The reaction [C5H14NSi]* + Ru(EtCp)(NC4H4) → EtCp* + [C5H14NSi]Ru(NC4H4)* (Ru(EtCp)(NC4H4) = (ethylcyclopentadienyl)(pyrrolyl)ruthenium) at a full inhibitor layer of (dimethylamino)trimethylsilane (bound by SiMe3(NMe2) → SiC5H14N* + ½ H2; 1.9 per nm²) on bare Ru(0001) surface (supercell area 1.57 nm², p<sub>gas</sub> = 10 Pa) was studied in transition-state theory on r2SCAN+rVV10 (remark: not checked against measurements; from a constrained structure, not a true saddle; with estimated vibrations), where its log10(A / s⁻¹) for the reaction from the adsorbed state at 250 °C equals 13.7 and its log k (base 10, k in s⁻¹) for the surface reaction from the adsorbed state at 250 °C equals -33.7.

The reaction Ru(PhEt)(Et-chd) → Ru(PhEt)* + Et-chd* (Ru(PhEt)(Et-chd) = (1-ethyl-1,4-cyclohexadiene)(ethylbenzene)ruthenium) on bare W(110) surface (supercell area 1.13 nm², p<sub>gas</sub> = 10 Pa) was studied in transition-state theory on r2SCAN+rVV10 (remark: this method missed its lab check on sticking probabilities; crowded by its periodic images; from a constrained structure, not a true saddle; the adsorbed molecule has a nearly broken bond; with estimated vibrations), where its log10(A / s⁻¹) for the reaction from the adsorbed state at 250 °C equals 13.9 and its log k (base 10, k in s⁻¹) for the surface reaction from the adsorbed state at 250 °C equals 5.9.

The reaction HfCl4 → HfCl3* + Cl* at a full inhibitor layer of butanethiol (bound by BuSH → C4H9S* + H*; 0.7 per nm²) on dried amorphous SiO2, with strained, exposed Si and 1.4 free OH per nm² (1.45 nm² cell, gas at 10 Pa) was studied in transition-state theory on r2SCAN+rVV10 (remark: not checked against measurements; from a constrained structure, not a true saddle; one patch of a glass that a learned potential made; the slab has a lower form; with estimated vibrations), where its log10(A / s⁻¹) for the reaction from the adsorbed state at 250 °C equals 13.4 and its log k (base 10, k in s⁻¹) for the surface reaction from the adsorbed state at 250 °C equals 12.0.

Within transition-state theory on r2SCAN+rVV10, the reaction RuO4 → RuO4* (in which the surface's Si-N bond parts) at a full inhibitor layer of butylamine (bound by BuNH2 → C4H11N*; 1.7 per nm²), less one molecule per cell, on a-Si<sub>3</sub>N<sub>4</sub> with an areal density of 4.3 per nm² for NH<sub>2</sub> and 4.3 per nm² for NH (supercell area 1.16 nm², p<sub>gas</sub> = 10 Pa) (remark: not checked against measurements; a lower path may exist; from a constrained structure, not a true saddle; its edge-sharing tetrahedra may be unusually reactive; one patch of a glass that a learned potential made; the adsorbed precursor is ionized, so this holds only at about one per cell; the slab has a lower form; with estimated vibrations) is found to have a log10(A / s⁻¹) for the reaction from the adsorbed state at 250 °C of 12.3 and a log k (base 10, k in s⁻¹) for the surface reaction from the adsorbed state at 250 °C of -12.1.

The reaction CF3C2H4SH → C3H4F3S* + H* (by C-H scission, with the H going to the surface's N) on pristine (100) surface of TiN (supercell area 1.16 nm², p<sub>gas</sub> = 10 Pa) was studied in transition-state theory on r2SCAN+rVV10 (remark: this method missed its lab check on sticking probabilities; with estimated vibrations), where its log10(A / s⁻¹) for the reaction from the adsorbed state at 250 °C equals 13.2 and its log k (base 10, k in s⁻¹) for the surface reaction from the adsorbed state at 250 °C equals 5.8.

The reaction Ru(EtCp)2 → Ru(EtCp)* + EtCp* (Ru(EtCp)2 = bis(ethylcyclopentadienyl)ruthenium) at a full inhibitor layer of CF3COOH (bound by CF3COOH → C2O2F3* + ½ H2; 6.1 per nm²), less one molecule per cell, on bare Cu(111) (1.48 nm² cell, gas at 10 Pa) was studied in transition-state theory on r2SCAN+rVV10 (remark: not checked against measurements; a surface atom is drawn up, over an unknown barrier; from a constrained structure, not a true saddle; the adsorbed precursor is ionized, so this holds only at about one per cell; the inhibitors move aside, over an unknown barrier; with estimated vibrations), where its log10(A / s⁻¹) for the reaction from the adsorbed state at 250 °C equals 13.9 and its log k (base 10, k in s⁻¹) for the surface reaction from the adsorbed state at 250 °C equals -29.5.

The reaction Mo(CO)6 → Mo(CO)6* (between the inhibitors) at a full inhibitor layer of pyridine (bound by pyridine → C5H4N* + ½ H2; 4.6 per nm²), less one molecule per cell, on bare Mo(110) surface (supercell area 1.54 nm², p<sub>gas</sub> = 10 Pa) was studied in transition-state theory on r2SCAN+rVV10 (remark: not checked against measurements; from a constrained structure, not a true saddle; the top may be a constrained point on the way into the layer; with estimated vibrations), where its log10(A / s⁻¹) for the reaction from the adsorbed state at 250 °C equals 10.8 and its log k (base 10, k in s⁻¹) for the surface reaction from the adsorbed state at 250 °C equals 12.1.